Crystal	Space group	System	Theory	Remark	Result
outward migration of fluorine at the Ir(211) stepped surface	-	4 F adatoms per cell (5.5 nm⁻²), the most weakly bound one resurfacing from its preferred site at most 2.15 Å deep to its preferred surface site while the rest remain adsorbed	rev-vdW-DF2 + harmonic transition-state theory	not checked against measurements; a host atom moved far off its site; metastable, as a structure with a displaced host atom lies lower; the saddle leads to a state with a displaced host atom	log10 k (k in s⁻¹) at 200 °C 11.8; log10 k (k in s⁻¹) at 300 °C 11.9; log10 k (k in s⁻¹) at 400 °C 12.1
uncovered (110) face of molybdenum	-	band of the umbrella of CH3 bonded to C (4 modes per cell) at the reacting site after the step SiH3(NiPr2) → SiH3* + NiPr2*, cell covering 1.1 square nanometres	r²SCAN+rVV10	not checked against measurements; the product may have lower forms	IR intensity per cell with the field normal to the surface 4.5 km/mol
rhombohedral perovskite LaAlO3	-	Si–vacancy defect pair (Si_Al–V_Al), defect charge of -2	DFT (r2SCAN)	such values missed their lab check, which had only other elements	initial-state La 3d core-level binding energy shift relative to the pristine crystal for an atom 2.6 Å from the defect center -0.20 eV; initial-state EB(defective) − EB(pristine) for Al 2p, averaged over 2 atoms 4.3 Å from the defect center -0.45 eV; initial-state EB(defective) − EB(pristine) for La 3d, averaged over 3 atoms 4.5 Å from the defect center -0.25 eV; initial-state Al 2p core-level binding energy shift relative to the pristine crystal for an atom 5.8 Å from the defect center -0.45 eV
TiN(001)/m-ZrO2(010)/TiN(001) stack with 5.5 extra O atoms per nm²	-	O atom (bonded to 1 Mg at 2.06 Å and 3 Zr at 2.10 to 2.30 Å; bonded to the added Mg; 4.4 Å into the monoclinic ZrO2(010) from the electrode's outer plane) at Mg on Zr's site (3.2 Å into the monoclinic ZrO2(010) from the electrode's outer plane) in a stack	LAK ΔSCF on r²SCAN geometries	atoms' shifts narrowly missed their lab check; one small model of the interface; includes a wider rearrangement of the stack; the shift's zero is unsure by a few tenths of an eV	O 1s core-level shift relative to the mean binding energy 3 to 5.5 Å from the metal in defect-free monoclinic ZrO2(010) 0.16 eV
HfSiO4 in the amorphous state	-	reaction Si-O + HCl → Si-Cl + H-O of one molecule with one Si-O bond, at one 1.57 Å bond chosen for a low-energy saddle point, where the Si under attack has 4 O neighbours and the leaving O has 1 Si and 1 Hf, its other bond lying at 163° to this one	r²SCAN on r²SCAN+rVV10 geometries	the same calculation in r2SCAN+rVV10 missed its lab check on reaction energies; a learned potential made the glass; other bonds change too; the search is unsure in glasses with a metal; the molecule splits at another bond first; the attacked bond doesn't fully break	E(product) − E(empty glass) − E(free molecule) 0.92 eV
uncovered (0001) face of ruthenium	-	N atom (bonded to H, C and Si; one of 2 alike) of intact adsorbed SiH2(NHtBu)2, adsorbed at a surface density of 0.63 × 10¹⁴ per cm²	r²SCAN ΔSCF on r²SCAN+rVV10 geometries	not checked against measurements; at best metastable, as a reacted form is lower	core-level N 1s binding-energy shift (relative to N bonded to H, C and Si in gaseous SiH2(NHtBu)2, after adding the adsorbate-free surface's work function) -0.63 eV; initial-state part of the N 1s shift (relative to N bonded to H, C and Si in gaseous SiH2(NHtBu)2, after adding the adsorbate-free surface's work function) 1.04 eV; final-state (screening) part of the N 1s shift (relative to N bonded to H, C and Si in gaseous SiH2(NHtBu)2, after adding the adsorbate-free surface's work function) -1.67 eV
InP	F-43m	ordered alloy with B substituting for 1 of 8 In atoms, cell formula In7BP8, SG F-43m, charge 0, tensile axis [111], other σij = 0	HSE06 on r²SCAN geometries	the structure may change to another form before the highest stress; on a coarse k-mesh that may miss the band edges	Eg at the highest stress reached in r2SCAN (highest filled to lowest empty state, 0 if the impurity supplies carriers) 0.00 eV
N2 molecule at an interstitial site in amorphous InGaZnO with an In:Ga:Zn ratio of 2:3:1	-	-	DFT (r2SCAN)	a learned potential made the glass; not checked against measurements; a lower hop is often missed; one hop doesn't show how mobile it is	standard deviation of the lowest single-hop N2 migration barrier over void-adjacent sites in charge state 0 0.69 eV